Within rev-vdW-DF2, an ordered monolayer of the carboxylic acid C13H26O2 (R-COOH → RCOO* + ½ H2, R = dodecyl) on bare (110) surface of RuAl (5.32 molecules/nm², 2 per cell) (remark: r2SCAN+rVV10's magnetism here may be an artefact) is found to have a tail gauche bond count of 0 per cell, an avg. no. of bonds to substrate of 2 per molecule, a bond distance between the adsorbate O and the surface Al of 1.88 Å and an average adsorbate–substrate bond length d(O–Ru) of 2.12 Å.
An ordered monolayer of the thiol C12H26S (R-SH → RS* + ½ H2, R = dodecyl) on bare Nb(110) (5.21 molecules per nm², 2 per cell) was studied in rev-vdW-DF2, where its tail gauche bond count equals 0 per cell, its avg. no. of bonds to substrate equals 4 per molecule and its average adsorbate–substrate bond length d(S–Nb) equals 2.65 Å.
Within rev-vdW-DF2, an ordered monolayer of the thiol C11H25NS (R-SH → RS* + H*, R = 11-aminoundecyl, H* on a surface anion) on bare anatase TiO2(101) (5.17 molecules per nm², 2 per cell) (remark: protons moved, so the layer isn't quite the equation's product) is found to have a tail gauche bond count of 0 per cell, an avg. no. of bonds to substrate of 1 per molecule and an average adsorbate–substrate bond length d(S–Ti) of 2.60 Å.
Within rev-vdW-DF2, an ordered monolayer of the silanetriol C4H12O3Si (O-H* + R-Si(OH)3 → O-Si(OH)2R* + H2O, R = butyl) on hydroxyl-covered m-ZrO2(-111) bearing 4.5 bridging OH/nm² (4.51 molecules/nm², 2 per cell) (remark: the silanes aren't cross-linked; includes a rearrangement of the surface) is found to have a tail gauche bond count of 0 per cell, an avg. no. of bonds to substrate of 2 per molecule, an average adsorbate–substrate bond length d(Si–O) of 1.64 Å and an average adsorbate–substrate bond length d(O–Zr) of 2.48 Å.
Within rev-vdW-DF2, an ordered monolayer of the amine C8H19N (R-NH2 → RNH2*, R = octyl) on bare (100) surface of MgO (3.25 molecules/nm², 2 per cell) is found to have a tail gauche bond count of 0 per cell, an avg. no. of bonds to substrate of 1 per molecule and an average adsorbate–substrate bond length d(N–Mg) of 2.29 Å.
An ordered monolayer of the phosphonic acid C8H19O3P (R-PO(OH)2 → RPO3H* + H*, R = octyl, H* on a surface anion) on unpassivated (010) face of β-Ga2O3 (1.46 molecules/nm², 1 per cell) was studied in rev-vdW-DF2 (remark: protons moved, so the layer isn't quite the equation's product), where its tail gauche bond count equals 0 per cell, its avg. no. of bonds to substrate equals 2 per molecule and its average adsorbate–substrate bond length d(O–Ga) equals 1.85 Å.
Within rev-vdW-DF2, an ordered monolayer of the amine C12H27N (R-NH2 → RNH2*, R = dodecyl) on bare (110) surface of NiAl (3.46 molecules/nm², 2 per cell) is found to have a tail gauche bond count of 0 per cell, an avg. no. of bonds to substrate of 1 per molecule and an average adsorbate–substrate bond length d(N–Al) of 2.13 Å.
An ordered monolayer of the thiol C18H38S (R-SH → RS* + ½ H2, R = octadecyl) on bare Al(111) (4.84 molecules per nm², 1 per cell) was studied in rev-vdW-DF2, where its tail gauche bond count equals 0 per cell, its avg. no. of bonds to substrate equals 2 per molecule and its average adsorbate–substrate bond length d(S–Al) equals 2.45 Å.
Within rev-vdW-DF2, an ordered monolayer of the amine C4H11N (R-NH2 → RNH2*, R = butyl) on bare tetragonal W2N(001), of the β-Mo2N type (3.64 molecules per nm², 2 per cell) is found to have a tail gauche bond count of 0 per cell, an avg. no. of bonds to substrate of 1 per molecule and an average adsorbate–substrate bond length d(N–W) of 2.27 Å.
Within rev-vdW-DF2, an ordered monolayer of the carboxylic acid C5H10O2 (R-COOH → RCOO* + H*, R = butyl, H* on a surface anion) on bare (10-10) surface of AlN (2.59 molecules/nm², 2 per cell) is found to have a tail gauche bond count of 0 per cell, an avg. no. of bonds to substrate of 2 per molecule and an average adsorbate–substrate bond length d(O–Al) of 1.88 Å.
An ordered monolayer of the amine C10H6F17N (R-NH2 → RNH2*, R = 1H,1H,2H,2H-perfluorodecyl) on uncoated θ-TaN(0001) whose outermost layer is Ta (3.84 molecules/nm², 2 per cell) was studied in rev-vdW-DF2, where its tail gauche bond count equals 0 per cell, its avg. no. of bonds to substrate equals 1 per molecule and its average adsorbate–substrate bond length d(N–Ta) equals 2.32 Å.
Within rev-vdW-DF2, an ordered monolayer of the phosphonic acid C4H11O3P (R-PO(OH)2 → RPO3H* + ½ H2, R = butyl) on clean Ti(0001) single-crystal surface (3.85 molecules/nm², 2 per cell) (remark: r2SCAN+rVV10's magnetism here may be an artefact; without spin, though the layer may be magnetic) is found to have a tail gauche bond count of 0 per cell, an avg. no. of bonds to substrate of 4 per molecule and an average adsorbate–substrate bond length d(O–Ti) of 2.20 Å.
Within rev-vdW-DF2, an ordered monolayer of the thiol C11H22S (R-SH → RS* + H*, R = undec-10-enyl, H* on a surface anion) on bare GaN(10-10) (3.04 molecules per nm², 1 per cell) is found to have a tail gauche bond count of 0 per cell, an avg. no. of bonds to substrate of 1 per molecule and a bond distance between the adsorbate S and the surface Ga of 2.25 Å.
Within rev-vdW-DF2, an ordered monolayer of the carboxylic acid C9H18O2 (R-COOH → RCOO* + H*, R = octyl, H* on a surface anion) on wurtzite ZnO, clean (10-10) surface (4.47 molecules/nm², 3 per cell) is found to have a tail gauche bond count of 0 per cell, an avg. no. of bonds to substrate of 1.33 per molecule and an average adsorbate–substrate bond length d(O–Zn) of 1.96 Å.
An ordered monolayer of the carboxylic acid C7H5F9O2 (R-COOH → RCOO* + H*, R = 1H,1H,2H,2H-perfluorohexyl, H* on a surface anion) on bare monoclinic HfO2(001) (3.79 molecules per nm², 1 per cell) was studied in rev-vdW-DF2 (remark: includes a rearrangement of the surface), where its tail gauche bond count equals 0 per cell, its avg. no. of bonds to substrate equals 3 per molecule and its average adsorbate–substrate bond length d(O–Hf) equals 2.34 Å.
Within rev-vdW-DF2, an ordered monolayer of the sulfonic acid C8H18O3S (R-SO3H → RSO3* + H*, R = octyl, H* on a surface anion) on pristine (110) surface of rutile GeO2 (4.2 molecules/nm², 3 per cell) (remark: sensitive to the slab's thickness; not every molecule is bonded to the surface) is found to have a tail gauche bond count of 1 per cell, an avg. no. of bonds to substrate of 1.33 per molecule and an average adsorbate–substrate bond length d(O–Ge) of 2.04 Å.
Within rev-vdW-DF2, an ordered monolayer of the thiol C11H24S (R-SH → RS* + ½ H2, R = undecyl) on clean Ni(111) single-crystal surface (3.85 molecules/nm², 1 per cell) is found to have a tail gauche bond count of 0 per cell, an avg. no. of bonds to substrate of 3 per molecule and an average adsorbate–substrate bond length d(S–Ni) of 2.18 Å.
Within rev-vdW-DF2, an ordered monolayer of the carboxylic acid C5H10O2 (R-COOH → RCOO* + H*, R = butyl, H* on a surface anion) on bare tetragonal SrTiO3(001), TiO2-ended (3.3 molecules/nm², 1 per cell) is found to have a tail gauche bond count of 0 per cell, an avg. no. of bonds to substrate of 2 per molecule and an average adsorbate–substrate bond length d(O–Ti) of 2.06 Å.
Within rev-vdW-DF2, an ordered monolayer of the alcohol C10H5F17O (R-OH → RO* + ½ H2, R = 1H,1H,2H,2H-perfluorodecyl) on clean Mo(110) single-crystal surface (3.58 molecules/nm², 1 per cell) is found to have a tail gauche bond count of 0 per cell, an avg. no. of bonds to substrate of 3 per molecule and an average adsorbate–substrate bond length d(O–Mo) of 2.20 Å.